## TaSn2SSe5 (P3m1), Pb substituting for Sn (next to 6 Se), 1 in 8
rMS-RPBEl results
N(E) within ~0.4 eV of EF: 0.251 states/eV per atom

## cubic F6 Pd1 Tl2 (Fm-3m, No. 225), (110) slab, 9.0 Å thick layer
r2SCAN results
specific surface energy: 0.15 J/m^2

## orthorhombic Al6 Co2 Ni3 Ru1 (Pmm2, No. 25), Ga atom occupying a Ni lattice site (next to 8 Al, 5 Ni and 1 Ru), sublattice concentration 1/6
r2SCAN results
energy of substitution: 1.65 eV

## orthorhombic Cs1 Cu1 Se1 (Cmcm, No. 63), (100) slab, 5.4 Å thick layer
LDA results
CBM depth below vacuum: 1.15 eV